Simulation summary

YSc2InN4 (Cmme) / DFT (PBEsol) / mean electron mass 0.27 m_e
Nb2 Se1 Te3 (P3m1, #156) / SevenNet-0 (machine-learned potential) (remark: doubtful: it includes the strain energy of another functional's geometry) / energy of formation -0.55 eV/atom
Ta₄WC₅ (tantalum tungsten carbide) (R-3m, #166), (0001) biaxial strain, ε = +0.75% / DFT (r2SCAN) / volume 11.1 Å³/atom
Nb3V3SnGe (Pmm2), -2.4% uniaxial strain along [010] / DFT (PBE) / calculated band gap 0.00 eV